Calculated properties

With CCSD(T)//ωB97X-D3(BJ), we obtain for the gas-phase dissociation Mo(CO)3(NH3) → Mo(CO)3 + NH3 (remark: not checked against measurements) a bond dissociation energy at 0 K of 1.33 eV. With r2SCAN meta-GGA, we obtain for an additional rhodium atom in the amorphous Na2Si2O5 matrix (charge +3, mean over cells' lowest sites) (remark: a learned potential made the glass) a Bader charge of Rh of 1.38 e and a net spin moment of 2 μB. Calculations on an O vacancy with added F near the interface of amorphous La2O3 on amorphous SiO2 (2.4 Å into the amorphous La2O3 from interface 1) with TASK (remark: one site in one model; shallow levels aren't counted; includes a wider rearrangement of the stack) yield a stable charge with the Fermi level at the VBM of amorphous La2O3 of 1 e and a stable charge with the Fermi level at the CBM of amorphous La2O3 of -1 e. Calculations on Zr on Hf's site next to interstitial Cu in monoclinic HfO2 (P21/c) (charge +3, atom: O with 1 Cu at 1.83 Å, 2 Hf at 2.18 to 2.20 Å and 1 Zr at 2.32 Å, 1.8 Å from the defect) with r2SCAN meta-GGA yield a Bader charge of O (ground state) of -1.17 e and a change in the Bader charge of O (from the perfect crystal) of 0.13 e. Calculations on one Kr atom in non-crystalline Sc2O3 (at one cell's bottleneck, in a ring of 5 Sc and 5 O atoms, centred 1.99 Å from the nearest atom of the undisturbed glass, closest contact Kr to O 2.43 Å) with r2SCAN+rVV10 (remark: not checked against measurements; a learned potential made the glass; bonds of the glass change; a lower path may be missing) yield a barrier to permeation (highest point of the easiest path through the glass, relative to the free gas) of 5.64 eV, a barrier to diffusion (highest point of the easiest path through the glass, relative to the lowest site) of 2.98 eV and a zero-point correction to the barrier to permeation of 0.03 eV. With HISS, we obtain for N_O point defect close to the interface of amorphous HfO2 on amorphous SiO2 (0.7 Å into the amorphous HfO2 from interface 1, at a site bonded to 1 Hf + 1 Si, Fermi level at the VBM of amorphous HfO2, against N2 molecules and O2 molecules) (remark: one site in one model; not checked against measurements) a formation energy (charge +1) of 3.51 eV, a formation energy (charge 0) of 5.58 eV and a formation energy (charge -1) of 7.81 eV. With r2SCAN+rVV10//rev-vdW-DF2, we obtain for SiI* dissociation to I* + Si* over Si-terminated Mo5Si3(110) (remark: not checked against measurements) a reaction energy (each species adsorbed separately) of -0.39 eV. Calculations on an O vacancy with added H near the SiO2/Si(001) interface (model 3) (0.3 Å into the Si from interface 1) with r2SCAN meta-GGA (remark: one site in one model; shallow levels aren't counted) yield a stable charge with the Fermi level at the VBM of Si of 1 e and a stable charge with the Fermi level at the CBM of Si of -1 e. With r2SCAN meta-GGA, we obtain for wurtzite ZnO with Sn on 2.08% of the cation sites and compensating vacancies on 2.08% of the cation sites (stress-free, one quasi-random Zn46SnO48 cell, single domain) (remark: the same calculation in r2SCAN+rVV10 missed its lab check) a piezoelectric constant d33 of 14.1 pm/V, a piezoelectric constant d31 of -6.2 pm/V, a piezoelectric constant d15 of -12.4 pm/V and a piezoelectric constant d33,f of a clamped film (along c) of 7.41 pm/V. With HSE06 hybrid DFT, we obtain for the V_Ga–N_As complex in zincblende GaAs (F-43m, #216) (in its lowest form at each charge) (remark: it may have changed its form) a transition level above the valence band top at -2% biaxial strain in the (001) plane in the most favourable orientation (-2/-3) of 0.670 eV. With harmonic transition-state theory on RPBE//rev-vdW-DF2, we obtain for AlClI* dissociating to AlCl* + I* on Al/Cu-terminated η2-CuAl(001) (b < c < a) a log10 of the forward rate constant in s⁻¹ (200 °C) of 9.4, a log10 of the forward rate constant in s⁻¹ (300 °C) of 10.0, a log10 of the forward rate constant in s⁻¹ (400 °C) of 10.3 and a log10 of the backward rate constant in s⁻¹ (300 °C, per site at unit coverages) of 9.2. Calculations on RuCp2 adsorbed on Al-terminated RuAl(100) precovered with 16.1 H per nm² (1.61 nm² cell) with rev-vdW-DF2 (remark: this method missed its lab check on clean surfaces) yield an adsorption energy (negative if bound) of -1.69 eV. With LAK on r2SCAN geometries, we obtain for an O atom (bonded to 4 In; to 3 In without the defect; 2.83 Å from the defect) at an O vacancy with one H 2.8 Å away (charge -1; as H on metal; the missing O was bonded to 3 In; the metals nearest to the vacant site are In at 1.5 Å, In at 1.9 Å, In at 2.3 Å, In at 2.8 Å and In at 3.4 Å) in amorphous indium-zinc oxide (5:1 In:Zn) (remark: such values missed their lab check; a learned potential made the glass; metals trap two of the electrons, and in HSE06 such forms are almost never as stable as charge +1) a quadrupole coupling C_Q of ¹⁷O of -2.01 MHz. With HSE06 hybrid DFT, we obtain for the Ge_Ga–Ca_Ga complex in hexagonal GaN (charge +1, spin 1/2, about C1 symmetry, nucleus: N with 4 Ga at 1.92 to 1.96 Å, 2.88 Å from the atom with the most spin) a net p spin on the atom (in its PAW sphere) of 0.045 electrons. Calculations on the gas-phase abstraction pathway from ScBr3 + CH3 to ScBr2 + CH3Br with ωB97M-V//ωB97X-D3(BJ) (remark: this method missed its lab check on activation energies; the saddle lies below the separated products) yield an activation enthalpy at 298 K (from separated reactants, doublet path) of 73.1 kJ/mol. Calculations on Zn2SnO4 (P4122) with 12.5% of the Zn sites occupied by Ce (3.1×10²¹ cm⁻³) (periodic array of neutral dopants, site beside 4 O, at the undoped r2SCAN lattice, no spin-orbit coupling) with HSE06 on r2SCAN geometries (remark: not checked against measurements; unreliable, as the coarse k-mesh may polarize the carriers falsely) yield a magnetic moment per dopant of 1.03 μB, a magnetic moment on Ce of 0.93 μB and a magnetic moment on Ce's neighbors of -0.02 μB.